compound  system  theory  remark  result  experimental value
a-In–Ga–Zn–O with cation ratio In:Ga:Zn = 2:2:1  In atom (bonded to 6 O; 2.86 Å from the defect) at interstitial H (charge -1; as a hydroxyl; nearest metals Ga at 2.3 Å, In at 2.6 Å, In at 2.7 Å, Ga at 2.7 Å and In at 2.9 Å)  HSE06 on r2SCAN geometries  such values missed their lab check, which had only other elements; a learned potential made the glass; the structure isn't a minimum in HSE06; metals trap two of the electrons, and in HSE06 such forms are almost never as stable as charge +1; the sign means little, as η is near 1  QCC C_Q for In-115 126 MHz  -
hydrogen-passivated (2×1) reconstruction of the silicon (001) surface, outside the reaction site  reaction SbH3(g) → SbH2* + H* (dissociative adsorption) at the two atoms of one dimer (bare Ge and bare Ge), 2.36 nm² simulation cell  transition-state theory on HSE06-D3(BJ)//r2SCAN+rVV10 with a CCSD(T) cluster correction  r2SCAN+rVV10 missed its lab check on barriers  lg(k/s⁻¹), adsorbed state → TS, at 800 °C 9.3; lg(k/s⁻¹), adsorbed state → TS, at 1000 °C 9.7  -
H$_2$O adsorption on GaN(0001) covered by NH$_2$ on 0.75 and NH$_3$ on 0.25 of the top Ga atoms  0.95 intact molecules per nm²  r2SCAN+rVV10  the slab has an unscreened polarization field  Q$_{Bader}$(adsorbate), net -0.05 e; vacuum energy level shift on adsorption 0.06 eV  -
germanium  substitutional cobalt  HSE06 hybrid DFT  an unsure finite-size correction; spin-orbit coupling matters here, and is left out; less sure for a partly filled d or f shell; a charge may not be stable; this method missed its lab check  transition level ε(2-/-) measured from the VBM 0.69 eV; transition level ε(2-/-) measured down from the CBM 0.07 eV  Ge (Fd-3m): defect level above the valence band 0.25 eV (for Co, acceptor, second of three levels), defect level below the conduction band 0.31 eV (for Co, double acceptor, doubly charged A2-, resistivity)